Computed values

When Sn-doped Σ3 (112)[1-10] symmetric tilt grain boundary of fcc Ir (area per solute atom of 0.72 nm²) is calculated with RPBE (remark: the same calculation in r2SCAN missed its lab check), the lowest segregation energy, referenced to a substitutional site in bulk Ir (negative values favour segregation) is -0.58 eV.

When Co segregated to the Ir(111)/Ru(0001) coherent interface (Γ = 1/0.77 atoms/nm², 1:1 interface supercell, twisted by 0°, Ru lattice strained 0.5% and 0.5%) is calculated with RPBE (remark: not checked against measurements; an idealized interface, with no sites tried inside the Ru), the lowest segregation energy, referenced to a substitutional site in bulk Ir (negative values favour segregation) is 0.01 eV.

We ran r2SCAN on Nb at the Ir/TiN coincidence phase boundary with (111) planes facing each other and Ti-terminated TiN (solute on the most open Ir site, one per 1.02 nm², 16:13 cell match, 13.9° rotation, TiN strain 0.8% and 0.8%) (remark: not checked against measurements; an idealized interface, with no sites tried inside the TiN) and found that its E_seg relative to a substitutional site in bulk Ir (negative if bound) is 1.58 eV.